First-principles data

crystal & symmetry & case & theory & remark & result \\
\hline
clean monoclinic ZrO$_2$(-111) slab & - & Si atom (bonded to 3 H and N; one of 2 alike) of intact adsorbed trisilylamine, coverage 0.75 per nm² & HSE06 ΔSCF on r2SCAN+rVV10 geometries & its lab check passed, but had no case like this; at best metastable, as a reacted form is lower & binding energy E$_b$ of the silicon 2p3/2 level with respect to the vacuum level of the surface without adsorbates (calibrated to one measured line) 105.95 eV \\
diffusion of the pair of substitutional Al and a vacancy on Ta sites along the Σ13 (31-40) twin boundary in WC-type TaN & - & - & RPBE & not checked against measurements & [0001] migration barrier 2.52 eV; [5-720] migration barrier 4.64 eV \\
cleavage of fluorine from surface-bound SiF$_2$CH$_3$, with SiFCH$_3$ and F both staying adsorbed, on tetragonal WSi$_2$(112) terminated by silicon & - & - & RPBE//rev-vdW-DF2 & the surface itself rearranges; the barrier may be far too high, as the top wasn't joined to the reactant; no saddle, as the path falls straight to the products & peak energy of the proposed reaction pathway with respect to the adsorbed reactant 0.71 eV \\
4H-SiC & P6$_3$mc, #186 & complex formed by carbon-site chlorine and interstitial fluorine, 4H polytype, charge +1, spin 1/2, on the hexagonal site of C, about C1 symmetry, nucleus: Si with 4 C at 1.88 to 1.90 Å and 1 Si at 2.63 Å, 2.63 Å from the atom with the most spin & DD-PBE0 on HSE06 geometries & rough, as it's sensitive to the k-mesh; the isotropic part lacks core polarization & isotropic HFCC of ²⁹Si -35.8 MHz; ²⁹Si anisotropic hyperfine parameter b (with A∥ = a + 2b) -1.31 MHz \\
saddle point of the gas-phase NbI$_5$ + HN(CH$_3$)$_2$ → Nb(N(CH$_3$)$_2$)I4 + HI protolysis step & - & singlet path, step 2 of 2 & ωB97X-D3(BJ) & - & unsigned imaginary frequency ν$_i$ 825 cm^-1; net Hirshfeld charge on the first reactant moiety -0.06 e \\
a bilayer of GaSe-type Ga2SSe (S-Ga-Ga-Se from the bottom) on H-MoTe2 in AbA CbbC stacking & - & sites lettered from the bottom, anions in capitals, strained to a common lattice & r2SCAN+rVV10 & not checked against measurements & valence band maximum at the K point with respect to the top-surface vacuum level -4.905 eV; VBM weight on layer 1 from the bottom 100 %; VBM weight on layer 2 from the bottom 0.00 %; K-point conduction-band minimum (CBM) measured from the upper-surface vacuum level -3.874 eV; CBM weight on layer 1 from the bottom 100 %; CBM weight on layer 2 from the bottom 0.00 % \\
La segregant at the Σ3 (112)[1-10] STGB in bcc Mo & - & most stable site, one solute atom per 0.73 nm² & r²SCAN & - & shortest La-Mo distance from the solute 2.72 Å; net atomic charge of the La solute (Bader) 0.50 e; Voronoi atomic volume of segregated La 17.6 Å³ \\
amorphous SiO2 with 4.1 OH per nm² & - & C atom (in C2H8NSi; bonded to 3 H and C) of the adsorbed product of the step O-SiH2(NEt2)* → O-SiH2(NHEt)* + CH2=CH2 (earlier: SiH2(NEt2)2 binds at O-H and loses NEt2 as HNEt2), coverage 0.69 per nm² & r2SCAN ΔSCF on r2SCAN+rVV10 geometries & not checked against measurements; one small patch, and a learned potential made the glass; the surface is metastable, as it has a lower form; the product may have lower forms & C 1s BE shift relative to C bonded to 3 H and C in isolated gas-phase BDEAS -0.06 eV; initial-state part of the C 1s shift (relative to C bonded to 3 H and C in gaseous SiH2(NEt2)2) 0.46 eV; final-state (screening) part of the C 1s shift (relative to C bonded to 3 H and C in gaseous SiH2(NEt2)2) -0.52 eV \\
gas-phase silylation reaction BBr$_3$ + Si$_2$Cl$_6$ → BBr$_2$SiCl$_3$ + SiBrCl$_3$ & - & - & ωB97X-D3(BJ) & - & length of the new boron–silicon bond in the first reaction product 2.00 Å; Mayer bond index for the B-Si bond formed in the first product 0.91; Hirshfeld charge of B in the first product 0.01 e; interatomic distance R(Si-Br) of the newly created bond in the second product 2.18 Å; MBO of the newly formed Si–Br bond in product 2 1.25; Hirshfeld charge at the Si center of the second product 0.32 e \\
InGaZnO$_4$ in a low-density amorphous state at 5.53 g/cm³ & - & O atom (neighbours Ga at 1.88 Å (which has 4 O), In at 2.04 Å (4 O), In at 2.07 Å (5 O); 2.35 Å from the defect) at an O vacancy (charge +2; the missing O was bonded to 2 In and 1 Ga; nearest metals In at 2.1 Å, In at 2.5 Å, Ga at 2.6 Å, Ga at 3.2 Å and Zn at 3.6 Å), 1 eV broadening, energy scale calibrated to ZnO's measured peak & r2SCAN with a full core hole & such values missed their lab check; a learned potential made the glass; includes a lasting rearrangement of the glass & energy of the 5th of 5 peaks in the oxygen K-edge X-ray absorption spectrum 544.7 eV \\
interfacial diffusion of Zr at the Rh(111)/α-quartz SiO$_2$(0001) coincidence interface with O termination & - & matched at 13:4 surface cells, rotated by 13.9°, SiO2 strained by -1.5% and -1.5% & RPBE & the same calculation in r2SCAN missed its lab check; an idealized interface; metastable, as the host can rebuild around the defect & energy barrier for migration along [-101] of the pair formed by Zr on a Rh site and a Rh vacancy 2.10 eV; energy barrier for migration along [1-21] of the pair formed by Zr on a Rh site and a Rh vacancy 2.10 eV; E$_m$^[-101] (Zr interstitial/interstitialcy) 1.65 eV; E$_m$^[1-21] (Zr interstitial/interstitialcy) 1.65 eV \\
monoclinic HfO2 & P21/c & Nb on Hf's site next to S on O's site, charge 0, spin 1/2, on the O site with 3 Hf at a mean 2.08 Å, about C1 symmetry, nucleus: Hf with 6 O at 2.04 to 2.34 Å and 1 S at 2.38 Å, 4.41 Å from the atom with the most spin & PBEsol on HSE06 geometries & hardly checked against measurements for such a metal; the isotropic part lacks core polarization & A$_{iso}$(¹⁷⁷Hf) 20.7 MHz; axial part (A∥ − A$_{iso}$)/2 of the ¹⁷⁷Hf hyperfine tensor 1.28 MHz \\